Computed values

Q: What does scalar-relativistic CCSD(T) give for an isolated system of one neutral manganese atom and one neutral niobium atom (lowest electronic state found, head-on collision, by centre-of-mass energy) (remark: not checked against measurements)?
A: The minimum approach distance at an energy of 100 eV is 0.988 angstrom, the minimum approach distance at an energy of 300 eV is 0.794 angstrom, the minimum approach distance at an energy of 1000 eV is 0.590 angstrom and the minimum approach distance at an energy of 3000 eV is 0.4091 angstrom.

Task: estimate the scalar-relativistic r2SCAN result for an isolated system of one neutral oxygen atom and one neutral molybdenum atom (lowest electronic state found, head-on collision, by centre-of-mass energy) (remark: not checked against measurements).
Answer: minimum approach distance at an energy of 1 eV 1.303 angstrom, minimum approach distance at an energy of 3 eV 1.263 angstrom, minimum approach distance at an energy of 10 eV 1.167 angstrom, minimum approach distance at an energy of 30 eV 1.022 angstrom, minimum approach distance at an energy of 100 eV 0.827 angstrom and minimum approach distance at an energy of 300 eV 0.643 angstrom

Q: What does scalar-relativistic r2SCAN give for an isolated system of one neutral copper atom and one neutral rhenium atom (lowest electronic state found, head-on collision, by centre-of-mass energy) (remark: not checked against measurements; lacks spin-orbit coupling, which matters here)?
A: The minimum approach distance at an energy of 1 eV is 1.842 angstrom, the minimum approach distance at an energy of 3 eV is 1.741 angstrom, the minimum approach distance at an energy of 10 eV is 1.555 angstrom, the minimum approach distance at an energy of 30 eV is 1.332 angstrom and the minimum approach distance at an energy of 100 eV is 1.081 angstrom.

Q: What does scalar-relativistic CCSD(T) give for an isolated system of one neutral sulfur atom and one neutral selenium atom (lowest electronic state found, head-on collision, by centre-of-mass energy) (remark: not checked against measurements)?
A: The minimum approach distance at an energy of 1 eV is 1.616 angstrom, the minimum approach distance at an energy of 3 eV is 1.559 angstrom, the minimum approach distance at an energy of 10 eV is 1.434 angstrom, the minimum approach distance at an energy of 30 eV is 1.253 angstrom, the minimum approach distance at an energy of 100 eV is 0.991 angstrom and the minimum approach distance at an energy of 300 eV is 0.734 angstrom.

Task: estimate the scalar-relativistic CCSD(T) result for an isolated system of one neutral vanadium atom and one neutral hafnium atom (lowest electronic state found, head-on collision, by centre-of-mass energy) (remark: not checked against measurements; lacks spin-orbit coupling, which matters here).
Answer: minimum approach distance at an energy of 30 eV 1.275 angstrom and minimum approach distance at an energy of 100 eV 1.042 angstrom

Task: estimate the scalar-relativistic MP2 result for an isolated system of one neutral beryllium atom and one neutral iridium atom (lowest electronic state found, head-on collision, by centre-of-mass energy) (remark: not checked against measurements; lacks spin-orbit coupling, which matters here).
Answer: minimum approach distance at an energy of 1 eV 1.430 angstrom, minimum approach distance at an energy of 3 eV 1.365 angstrom, minimum approach distance at an energy of 10 eV 1.226 angstrom, minimum approach distance at an energy of 30 eV 1.020 angstrom and minimum approach distance at an energy of 100 eV 0.788 angstrom

Q: What does scalar-relativistic r2SCAN give for an isolated system of one neutral lithium atom and one neutral arsenic atom (lowest electronic state found, head-on collision, by centre-of-mass energy) (remark: not checked against measurements)?
A: The minimum approach distance at an energy of 1000 eV is 0.275 angstrom and the minimum approach distance at an energy of 3000 eV is 0.1635 angstrom.

Q: What does scalar-relativistic CCSD(T) give for an isolated system of one neutral zirconium atom and one neutral palladium atom (lowest electronic state found, head-on collision, by centre-of-mass energy) (remark: not checked against measurements)?
A: The minimum approach distance at an energy of 1 eV is 1.774 angstrom, the minimum approach distance at an energy of 3 eV is 1.704 angstrom, the minimum approach distance at an energy of 10 eV is 1.561 angstrom, the minimum approach distance at an energy of 30 eV is 1.373 angstrom, the minimum approach distance at an energy of 100 eV is 1.131 angstrom and the minimum approach distance at an energy of 300 eV is 0.911 angstrom.